Crystal & Space group & Case & Method & Remark & Result & measured \\
\hline
ordered Hf$_{0.5}$Ti$_{0.5}$MoSi$_4$ & Pm & +1.6% biaxial strain in the (100) plane & GGA-PBEsol & - & atomic volume 14.7 A^3/atom & - \\
ordered Sb$_2$S$_{1.5}$Se$_{1.5}$ & Pmc2$_1$ & +2.4% uniaxial strain along [001] & PBE+D3(BJ) & - & electron effective mass 0.38 m_e & - \\
SrCrBO$_4$ & Ccc2 & - & PBE+U & - & largest local spin magnetic moment μ$_{spin}$ 2.980 μ_B & - \\
ScBi$_2$FeO$_6$ & R3 & - & SCAN & - & magnetization M 0.50 μB/atom & - \\
ScAsSe$_2$Te & - & 2D slab, on the lattice of ScSbSe2Te & AM05 & doubtful & electron affinity (EA) 4.62 eV & - \\
Ga$_2$ScAlO$_6$ & P4/mmm & - & MACE-MPA-0 (machine-learned potential) & - & lowest optical phonon frequency at Γ (imaginary shown as negative) -291.0 cm^-1 & - \\
4H-SiC & P63mc & -3.6% biaxial strain in the (0001) plane & r2SCAN meta-GGA & - & calculated band gap 2.26 eV & unstrained SiC (4H, P63mc): band gap 3.26 eV (300 K) \\
ordered SnS$_{0.5}$Se$_{1.5}$ & C2/m & +2% biaxial strain in the (100) plane & PBE+D3(BJ) & doubtful & hole eff. mass (directional harmonic avg.) 0.495 m_e & - \\
ordered Cd$_{0.75}$Zn$_{0.25}$Se & P2$_1$ & - & r2SCAN meta-GGA & - & hole eff. mass (directional harmonic avg.) 0.279 m_e & - \\
ordered GaP$_{0.5}$As$_{0.25}$Sb$_{0.25}$ & R3m & - & GFN1-xTB (tight binding) & - & elastic stiffness constant C$_{44}$ 23.89 GPa; ν (Hill average) 0.329; Vickers hardness (empirical model) 3.609 GPa; aggregate compressional wave velocity V$_P$ 4.524 km s⁻¹; v$_t$ (polycrystal) 2.284 km s⁻¹; elastic Debye temperature θ$_D$ 263.1 K & - \\
ordered AgGaS$_{0.5}$Se$_{1.5}$ & P3m1 & - & rev-vdW-DF2 & - & density of states N(E) averaged over approximately E$_F$ ± 0.2 eV 0.404 states/eV per atom & - \\
Cd$_2$As$_3$I & C2/c & - & GGA-PBE & - & hole eff. mass (directional harmonic avg.) 0.527 m_e & - \\